According to r²SCAN+rVV10 on rescaled PBEsol geometries, the (110) surface of NiSi2 (fluorite structure, unreconstructed, terrace ending in a whole Si-Ni-Si layer, vicinal to (111), second lowest-energy edge termination in PBEsol at midway chemical potentials, whose least coordinated atom is Ni with 4 neighbours, with 1 fewer Si atom per period than the crystal and its terraces would have) (remark: not checked against measurements) has a work function Φ of 4.7 eV.
According to ωB97X-D3(BJ), gaseous MoCl5(NHtBu) (name: (tert-butylamido)pentachloromolybdenum) (remark: the neutral has a lower form) has a zero-point energy of 3.988 eV.
According to PBE0-D3(BJ)//ωB97X-D3(BJ), the SiCl(NH3) + Cl⁺ + 2e⁻ channel in the electron ionization of gas-phase SiCl2(NH3) (remark: not checked against measurements) has a thermochemical threshold Eth(0 K) of 17.36 eV.
According to r2SCAN meta-GGA, a vacancy of O in HfZrO4 (Pc) (polar orthorhombic phase, Hf and Zr in alternate (001) planes, charge +2, on the O site with 2 Hf at 2.04 to 2.14 Å and 1 Zr at 2.17 Å) (remark: such values missed their lab check, which had only other elements) has an initial-state Zr 3d BE shift vs. pristine bulk (one atom, 2.4 Å from defect center) of 0.31 eV, an initial-state Zr 3d BE shift vs. pristine bulk (one atom, 3.2 Å from defect center) of 0.20 eV, an initial-state Zr 3d BE shift vs. pristine bulk (one atom, 3.4 Å from defect center) of 0.36 eV and an initial-state Zr 3d BE shift vs. pristine bulk (one atom, 4.3 Å from defect center) of 0.48 eV.
According to ωB97M-V//ωB97X-D3(BJ), the gas-phase fragmentation of BHCl2⁺ to H⁺ and neutral BCl2 (remark: not checked against measurements) has a ΔE of dissociation at 0 K of 6.66 eV.
At the transition-state theory on r²SCAN+rVV10 level, bis(ethylcyclopentadienyl)ruthenium adsorbed on a-Si2N2O surface with 1.7 NH2 nm⁻², 3.4 OH nm⁻² and 3.4 NH nm⁻² (surface cell area 1.18 nm²) (remark: not checked against measurements; one patch of a glass that a learned potential made; the slab has a lower form) shows an Arrhenius activation energy of molecular desorption at 250 °C of 0.85 eV, a log₁₀ of the Arrhenius prefactor for desorption of the intact molecule, in s⁻¹, at 250 °C of 17.4, a lg(k_des/s⁻¹), molecular desorption, T = 150 °C of 7.3, a lg(k_des/s⁻¹), molecular desorption, T = 250 °C of 9.3, a lg(k_des/s⁻¹), molecular desorption, T = 350 °C of 10.6 and a lg(k_des/s⁻¹), molecular desorption, T = 450 °C of 11.5.
According to transition-state theory with Eckart tunneling on CCSD(T)//ωB97X-D3(BJ), the gas-phase protolysis TiF4 + CH3CH(CH3)OH → Ti(CH3CH(CH3)O)F3 + HF (remark: the same calculation in ωB97M-V missed its lab check on rates; its basis overbinds saddles with such heavy atoms, so the barrier is probably too low) has a log10 k at 100 °C (high-pressure limit, k in cm³ molecule⁻¹ s⁻¹) of -15.5, a log10 k at 200 °C (high-pressure limit, k in cm³ molecule⁻¹ s⁻¹) of -15.4, a log10 k at 300 °C (high-pressure limit, k in cm³ molecule⁻¹ s⁻¹) of -15.3 and a log10 k at 400 °C (high-pressure limit, k in cm³ molecule⁻¹ s⁻¹) of -15.2.
At the ωB97X-D3(BJ) (ωB97X-V for some structures) level, the reactant complex of the gas-phase oxidative addition MoCp(CO)(NO) + Si2H6 → Mo(SiH3)2Cp(CO)(NO) (singlet) shows a ΔS with respect to the free reactants at 298 K and 1 bar of -174.0 J/(mol K).